LDA gives the (100) surface of InK₃Br₄ (I4/mmm) (thickness t = 16.3 Å) (remark: doubtful: it includes the strain energy of another functional's geometry) a surface energy of 0.16 J/m2.